Computed values

Compound & Space group & Method & Magnetic moment [μB per atom] \\
\hline
NiBeSi & F-43m & r2SCAN & 0.00 \\